MoNi4P in C2/m by r2SCAN => density ρ 8.81 g/cm^3, energy above the lowest-energy combination of other phases 68 meV/atom, N(EF) 0.77 per eV per atom
MgBeTe₂ in Pna2₁ by r2SCAN => density ρ 4.31 g/cm^3, energy above the lowest-energy combination of other phases 37 meV/atom, energy of cohesion 3.24 eV atom⁻¹
MnGaSi in Fdd2, no spin by r2SCAN => density ρ 6.99 g/cm^3, energy of cohesion 3.61 eV atom⁻¹
Pt₉Si in P4/m by r2SCAN => density ρ 19.69 g/cm^3, energy above the lowest-energy combination of other phases 105 meV/atom, energy of cohesion 5.72 eV atom⁻¹, N(EF) 0.93 per eV per atom
rutile-type vanadium(II) fluoride by r2SCAN+U => density ρ 3.94 g/cm^3, energy above the lowest-energy combination of other phases -142 meV/atom [experiment: density 3960 kg/m³ (tetragonal)]
GaB in P3̄, treated as non-magnetic by r2SCAN => density ρ 5.38 g/cm^3, energy of cohesion 4.21 eV atom⁻¹, N(EF) 0.23 per eV per atom
Y₄Sb₃As in Pm3̄m by r2SCAN+rVV10 => density ρ 5.83 g/cm^3, energy above the lowest-energy combination of other phases 43 meV/atom, energy of cohesion 5.07 eV atom⁻¹, N(EF) 0.09 per eV per atom
CoC₄ in P3̄m1 by r2SCAN+rVV10 => density ρ 5.29 g/cm^3, energy above the lowest-energy combination of other phases 167 meV/atom, energy of cohesion 7.00 eV atom⁻¹, N(EF) 0.19 per eV per atom
V₃CrNi₈ in Fmmm by PBEsol => density ρ 8.60 g/cm^3, energy above the lowest-energy combination of other phases 30 meV/atom, N(EF) 0.78 per eV per atom
NaAgSiF6 in P-31c by r2SCAN => density ρ 3.81 g/cm^3, energy above the lowest-energy combination of other phases 19 meV/atom, energy of cohesion 4.43 eV atom⁻¹
SrZrO₃ (SZO) in R3̄ by r2SCAN => density ρ 5.03 g/cm^3, energy above the lowest-energy combination of other phases 69 meV/atom, energy of cohesion 6.72 eV atom⁻¹ [experiment: SrZrO3 (Pnma): density 5.48 g/cm³]
Fe₂Ga₂Ge₃ in Amm2 by r2SCAN => density ρ 6.27 g/cm^3, energy above the lowest-energy combination of other phases 80 meV/atom, energy of cohesion 3.79 eV atom⁻¹, N(EF) 0.32 per eV per atom
NbV2O7 in Pa-3 by r2SCAN => density ρ 3.05 g/cm^3, energy above the lowest-energy combination of other phases 34 meV/atom, energy of cohesion 6.23 eV atom⁻¹, N(EF) 0.36 per eV per atom
Mn₂Rh₂Al in I4/mmm by r2SCAN => density ρ 8.27 g/cm^3, energy of cohesion 4.88 eV atom⁻¹, N(EF) 0.265 per eV per atom
V₂SiO₄ in Fddd by r2SCAN => density ρ 4.31 g/cm^3, energy above the lowest-energy combination of other phases 173 meV/atom, energy of cohesion 6.07 eV atom⁻¹
Rb₁₀MnGa₃Al₆O₂₀(OH)₄ in P1 by r2SCAN+rVV10 => density ρ 3.88 g/cm^3, energy above the lowest-energy combination of other phases 30 meV/atom, energy of cohesion 4.78 eV atom⁻¹